Calculated properties

| Crystal | Symmetry | Case | Method | Remark | Result |
|---|---|---|---|---|---|
| wurtzite aluminium nitride | P6_3mc | B–H defect pair (B_Al–H_i), total spin moment of 1 μB in the 0 charge state and 0 μB in the -1 charge state, with a metastable structure in the 0 charge state | r²SCAN + one-dimensional multiphonon theory with HSE06 coupling | one charge is never the lowest (negative U); other routes probably dominate; such values missed their lab check badly, and real capture can be far faster | direct NMP hole capture cross section, 300 K, charge state -1 2.8e-15 cm² |
| Nb2O5 in non-crystalline form | - | reaction Nb-O + H2S → Nb-SH + H-O of one molecule with one Nb-O bond, at the transition state for a single 1.83 Å bond picked because its product lies low, with 5 O on the attacked Nb and 2 Nb on the leaving O at 109° to the bond | r²SCAN+rVV10 | a learned potential made the glass; the attacked bond doesn't fully break | imaginary wavenumber ν̃‡ with the spectator glass atoms fixed 831 cm-1; interatomic distance from the attacked Nb center to the leaving-group O 1.92 Å; distance between the attacked Nb and the S of the molecule 2.73 Å; S(molecule)–H(transferred) distance 1.51 Å; distance between the leaving O and the transferred H 1.35 Å |
| defect complex of C_O and H near the interface of amorphous Al2O3 on amorphous InGaZn4O7 | - | 6.6 Å deep in a-InGaZn4O7, measured from interface 1 | HSE06 | one site in one model; the glass itself may hold the carrier; the passivant doesn't stay bonded at the defect; includes a wider rearrangement of the stack; this method missed its lab check | +3/-1 CTL referenced to the VBM of amorphous InGaZn4O7 2.41 eV |
| pristine platinum (111) substrate | - | C atom (in C2H6N; bonded to 3 H and N; one of 2 alike) of the adsorbed product of the step SiMe3* → SiMe2* + Me* (earlier: SiMe3(NMe2) dissociates at its bond to NMe2), 0.94 nm⁻² coverage | r²SCAN ΔSCF on r²SCAN+rVV10 geometries | its lab check passed, but had no case like this; the program warned about the relaxation's electronic state; the product may have lower forms | BE(C 1s) relative to the Fermi edge with single-line experimental calibration 284.84 eV |
| gaseous P(OH)2 | - | name: dihydroxophosphorus | G0W0@ωB97X-D3(BJ)//ωB97X-D3(BJ) | not checked against measurements | electron binding energy of occupied level 7, numbered downward from the highest with degenerate levels taken together 14.6 eV; electron binding energy of occupied level 8, numbered downward from the highest with degenerate levels taken together 14.9 eV; electron binding energy of occupied level 9, numbered downward from the highest with degenerate levels taken together 15.6 eV; electron binding energy of occupied level 10, numbered downward from the highest with degenerate levels taken together 16.0 eV; electron binding energy of occupied level 11, numbered downward from the highest with degenerate levels taken together 18.6 eV; electron binding energy of occupied level 12, numbered downward from the highest with degenerate levels taken together 20.6 eV |
| 4H-SiC | P63mc | Al on Si's site next to a vacancy of C, on the hexagonal site of Si and the quasi-cubic site of C, net spin 0 μB at charge -1 and 1 μB at charge -2, in a metastable form at charge -1 | HISS | the spin is unsure; a lower electronic state was found; such values missed their lab check | emission linewidth at 0 K for hole capture by the -2 charge state 0.39 eV |
| BaZrO3 (perovskite, 8 f.u.) with Sc-for-Zr substitution (×2) and O vacancy (×1) | - | lowest-energy configuration found, zero stress, Amm2, pseudocubic axes a ≤ b ≤ c, single domain at 0 K, clamped strain | LDA | not checked against measurements; functionals disagree on whether it's polar; the cell is polar, so this may be a frozen ferroelectric's response | dielectric constant along c between fields of ±1 MV/cm 45.7; polarization change ΔP along c under an applied field of 1 MV/cm 3.96 μC/cm2; energy storage density at 1 MV/cm along c 1.98 J/cm³ |
| gas-phase proton-transfer reaction SiCl(CH3)3 + CH3CH2OH → SiCl(CH3)2(OCH2CH3) + CH4 | - | - | r²SCAN-D4//ωB97X-D3(BJ) | the same calculation in ωB97M-V missed its lab check on activation energies | enthalpic barrier at 298 K from infinitely separated reactants along the singlet reaction path 143.9 kJ/mol |
| planar-constrained hexagonal h-AlN with 8.33% of the cations replaced by Zn and 8.33% by Ti | - | in-plane lattice fixed to that of wurtzite (0001) at +1% biaxial strain, one Al40Zn4Ti4N48 special quasirandom structure | LDA | not checked against measurements | unit-cell dimension a 3.151 Å; cell parameter c 4.362 Å |
| H2 adsorbed on the CH3-precovered (7.7 nm⁻²), Al/Co-terminated CoAl(110) surface | - | cell cross-section 0.91 nm^2 | r²SCAN+rVV10//rev-vdW-DF2 | the same calculation in rev-vdW-DF2 missed its lab check on clean surfaces; it may split as it lands; the slab's lower magnetic state isn't used | ΔE_ads (negative for stable adsorption) -0.06 eV |
| amorphous In-Ga mixed oxide with a molar In-to-Ga ratio of 1:1 | - | O atom (bonded to 3 In; 3.19 Å from the defect) at an O vacancy holding one H (charge +1; as H on metal; the missing O was bonded to 3 In and 1 Ga; nearest metals In at 2.0 Å, In at 2.1 Å, Ga at 2.4 Å, In at 2.6 Å and In at 3.8 Å) | r2SCAN | such values missed their lab check; a learned potential made the glass | ¹⁷O quadrupolar coupling constant C_Q 4.81 MHz; quadrupolar asymmetry parameter ηQ 0.48 |
| antipolar orthorhombic Hf0.5Zr0.5O2 (Pbca) with 3.12% N substitution on the anion sublattice and 1.56% compensating vacancies on the O sublattice | - | polar-phase (111) in-plane lattice, ε∥ = -2%, this phase in its lowest-energy epitaxial orientation, single quasirandom Hf16Zr16O61N2 supercell | PBEsol | not checked against measurements | energy relative to the polar orthorhombic Pca2_1 film -12.5 meV per formula unit |
| quartz (silicon dioxide) | P3_221 | S-on-O substitution (S_O), charge 0, C1 symmetry, atom: the defect's S, with 2 Si as neighbours | HSE06 at r²SCAN's lattice | - | Einstein frequency along the stiffest axis (all other atoms fixed) 488 cm-1 |
| single In atom adsorbed on Re(0001) | - | - | r²SCAN+rVV10 | - | nearest-neighbor Re distance at the lowest-energy site 2.84 Å; elevation above the unadsorbed surface's outermost atom at the energetically lowest site 2.35 Å; Bader charge in the most favourable adsorption site 0.34 e; abs(μ_spin) on the adatom (Hirshfeld, lowest site) 0.00 μ_B; E(hcp) − E(fcc) 0.097 eV |
| the reaction SiH3Cl* → SiH3* + Cl* on Ni/Si-terminated NiSi(111) precovered with 1.7 CH2CHCH2 per nm² | - | 1.16 nm² cell | harmonic transition-state theory on RPBE//rev-vdW-DF2 | the reactant is unbound in this method, so this means little | base-10 logarithm of the forward reaction rate constant in s⁻¹ at 200 °C 9.2; base-10 logarithm of the forward reaction rate constant in s⁻¹ at 300 °C 9.7; base-10 logarithm of the forward reaction rate constant in s⁻¹ at 400 °C 10.0 |
| Ta(CH3O)4(NH)* decomposition to Ta(CH3O)4* and NH* over the N-terminated (10-11) facet of epsilon-TaN | - | - | optB88-vdW//rev-vdW-DF2 | this method puts whole depositions too far uphill | reaction energy with each species adsorbed separately -1.00 eV |
| SnSSe (Se-Sn-S from the bottom) on ZrSe2 bilayer in AbC CbA stacking | - | stacking sequence read from the bottom up, capital letters denote anions, lattice-matched by strain | HSE06-D3(BJ) on r²SCAN+rVV10 geometries | not checked against measurements; sensitive to the layer spacing, which this method didn't relax | relative energy ΔE (reference: AbC AcB stacking) 130.52 meV per unit cell |
| diamond cubic elemental silicon | Fd-3m | F–O defect pair (F_i–O_i), total spin moment of 1 μB in the 0 charge state and 0 μB in the -1 charge state, with a metastable structure in the -1 charge state | DD-r²SCAN | one charge is never the lowest (negative U); one charge would lose its carrier to a band; such values missed their lab check | emission linewidth at 0 K for hole capture by the -1 charge state 0.15 eV |
| antimony tritelluride | - | antimony recoil atom, tetradymite structure, 6-fold coordinated by Te, 140-atom supercell at 0 K, r2SCAN+rVV10 lattice constants, recoil ~3° from [0001] and 53° from a bond direction, impact parameter 2.2 Å with the Te atom 4.8 Å ahead | r²SCAN molecular dynamics | not checked against measurements | displacement threshold Td for residual damage of any type 4.19 eV |
| PH3 adsorbed on a fluorinated α-Al2O3(0001) surface bearing 5.1 terminal F/nm² and 5.1 bridging F/nm² | - | molecular adsorption, coverage 0.73 nm⁻² | r²SCAN+rVV10 | not checked against measurements | binding energy to the surface (negative if bound) -0.75 eV |
| hexagonal La2O3 | P-3m1 | Sc on La's site, charge -1, spin 1/2, about Cs symmetry, nucleus: La with 7 O at 2.39 to 2.84 Å, 3.75 Å from the atom with the most spin, mean of 2 alike | HSE06 | the cell is far too small for this state | spin density integrated over the atom's Voronoi cell 0.092 electrons; s-orbital spin population in the atom's PAW sphere 0.001 electrons; l = 1 component of the spin population in the atom's PAW sphere 0.004 electrons; integrated d spin density inside the atomic PAW sphere 0.037 electrons; f component of the site's PAW-sphere spin magnetisation 0.009 electrons |
| monoclinic hafnium dioxide | - | Sc–Si defect pair (Sc_Hf–Si_Hf), charge -2, C1 symmetry, local vibrational mode: the highest of 2, mainly a stretch of O-Si | r2SCAN | its lab check passed, but had no case like this | wave number within the harmonic approximation 902 cm-1; harmonic wavenumber for ²⁸Si → ³⁰Si isotopic substitution at the Si atom of the defect 897 cm-1; harmonic wavenumber after ¹⁶O → ¹⁸O isotopic substitution of one oxygen atom 1.65 Å from the defect's silicon 867 cm-1 |
| perovskite BaZrO3 supercell of 8 formula units with 1 Zr replaced by Mg and another 1 by W | - | most stable ordering found, relaxed to zero stress, space group C2/m, pc axes ordered a ≤ b ≤ c, single domain at 0 K, clamped lattice | PBEsol | the same calculation in r2SCAN+rVV10 missed its lab check | mean zero-frequency dielectric permittivity ε(0) 103; εa(0) 130; static dielectric constant along b 130; static relative permittivity along the c axis 50.9 |
| Σ7 (321) symmetric tilt boundary about [-111] in CsCl-type NiAl with phosphorus in place of nickel | - | 3.26 solute atoms/nm² | r2SCAN | the solute changed the boundary's structure | smallest distance between an phosphorus atom and any nickel atom 2.23 Å; smallest distance between an phosphorus atom and any aluminum atom 2.45 Å; q_Bader(P solute) -1.46 e; expansion normal to the boundary relative to the clean boundary 0.29 Å |
| reaction [Ru(OH)4(H2O)2] + HSO4⁻ + H⁺ ⇌ [RuO(SO4)(H2O)4] + H2O in aqueous solution | - | ligand, in any protonation state: sulfate | PBE0-D3(BJ)/SMD//B3LYP-D4 with no outer waters and a literature proton hydration energy | not checked against measurements, and ωB97M-V/SMD's mean absolute error on binding constants is 9.3 log units | log10 equilibrium constant (25 °C) 8.9 |
| zincblende SiGe | F-43m | interstitial vanadium, an ordered alloy, charge 0, spin 1/2, about C3v symmetry, nucleus: Si with 4 Ge at 2.38 to 2.42 Å and 1 V at 2.53 Å, 2.53 Å from the atom with the most spin | DD-PBE0 on HSE06 geometries | the ground state is unsure; the isotropic part lacks core polarization | ²⁹Si isotropic hf coupling (Axx + Ayy + Azz)/3 29.4 MHz; anisotropic part b of the silicon-29 hyperfine interaction (where A∥ = a + 2b) -0.32 MHz |
| amorphous In-Ga oxide (In:Ga = 2:1) | - | O atom (bonded to 1 In and 3 Ga; to 3 Ga without the defect; 3.87 Å from the defect) at an O vacancy holding two H (charge 0; as two H on metals; the missing O was bonded to 2 In and 2 Ga; nearest metals In at 1.9 Å, Ga at 2.1 Å, In at 2.1 Å, Ga at 2.9 Å and Ga at 3.4 Å) | r2SCAN | such values missed their lab check; a learned potential made the glass; includes a lasting rearrangement of the glass | ¹⁷O quadrupolar coupling constant C_Q 3.37 MHz; quadrupolar asymmetry parameter ηQ 0.86 |
| polar o-Hf0.75Zr0.25O2 with 3.12% of the cations replaced by Si | - | cell and ions relaxed to zero stress, single Hf23Zr8SiO64 SQS cell | r2SCAN | not checked against measurements | isotropic aggregate bulk modulus, (KV + KR)/2 192 GPa; arithmetic mean of the Voigt and Reuss shear moduli 100 GPa |
| amorphous In-Zn mixed oxide with a molar In-to-Zn ratio of 5:1 | - | In atom (bonded to 6 O; to 5 O without the defect; 2.87 Å from the defect) at interstitial H (charge -1; as a hydroxyl; nearest metals Zn at 2.5 Å, Zn at 2.7 Å, In at 2.8 Å, In at 2.8 Å and In at 2.9 Å) | LAK on r²SCAN geometries | such values missed their lab check, which had only other elements; a learned potential made the glass; it may ionize in a larger cell; metals trap two of the electrons, and in HSE06 such forms are almost never as stable as charge +1 | nuclear quadrupole interaction constant C_Q(¹¹⁵In) 305 MHz |
| thermal ALD of Mo on Mo(110) from MoO2F2, then CH3OH | - | doses: 10 Pa for 2 s then 100 Pa for 10 s, with 5 s purges | a mean-field microkinetic model on optB88-vdW//rev-vdW-DF2 (worse than guessing on published processes) | this model missed its lab check; saturation is unsure, as dense layers rebuild the surface; no growth of Mo, with solid MoO2 favoured; that may be false, as this functional puts deposition too far uphill | net Mo deposition per ALD cycle at 200 °C 0.00 atoms/nm² |
| GeH2(OH)-GeH3 + F⁻ + NH4⁺ in water, Ge-Ge bond cleavage (cluster model of germanium) | - | extra explicit H2O: 3, etchant: 1 M and preassociated, path: direct, adduct-free, not the lowest found | r²SCAN-D4/SMD//B3LYP-D4 | this method missed its lab check; ωB97M-V's barriers for Ge and SiGe are far above those from measured etch rates | overall free-energy barrier ΔG‡ (25 °C, largest climb from the reactants or any earlier minimum) 120.2 kJ/mol |
| (111) surface of iridium with 25% of its fcc hollows occupied by oxygen in a 2×2 superstructure | - | Cl atom (bonded to Ir of the surface) of reacted MoCl5 (split into Cl4Mo (on Ir and O) and Cl (on Ir)), 0.98 nm⁻² coverage | RPBE ΔSCF on r²SCAN+rVV10 geometries | its lab check passed, but had no case like this; other products may be lower | BE(Cl 2p3/2) relative to the Fermi edge with single-line experimental calibration 196.93 eV |